DFT results

Q: What does r2SCAN+rVV10 give for P4/mbm Mo3B2(201) on P21/m TiS3(001) (remark: this method failed a lab check: work of separation)?
A: The ideal work of separation (W_sep) is 2.16 J/m².

Q: What does r2SCAN+rVV10 give for V₃S (100) (I4̄2m) on WN (101̄0) (P6̄m2)?
A: The ideal work of separation (W_sep) is 3.37 J/m², the shortest nearest-neighbor distance across the interface is 2.00 Å and the work function difference (V₃S minus WN) is -1.45 eV.